Q: What does r²SCAN give for grain boundary diffusion of Nb along the Σ5 (310)[001] symmetric tilt grain boundary in fcc Rh (remark: this method missed its lab check)?
A: The Q = E$_{f}$ + E$_{m}$ along [1$\bar{3}$0] (E$_{f}$ = 0 if no defect must form) is 1.76 eV.

Task: estimate the r²SCAN result for F diffusion along the (10-12)[1-210] symmetric tilt grain boundary in hcp Ru (remark: this method missed its lab check).
Answer: Q = E$_{f}$ + E$_{m}$ along [1$\bar{2}$10] (E$_{f}$ = 0 if no defect must form) 1.01 eV, Q = E$_{f}$ + E$_{m}$ along [10$\bar{1}$$\bar{1}$] (E$_{f}$ = 0 if no defect must form) 3.05 eV, activation energy difference relative to bulk diffusion, along the easiest direction -0.92 eV and segregation-corrected activation energy difference, Q$_{gb}$ + E$_{seg}$ − Q$_{bulk}$ (easiest direction) -2.06 eV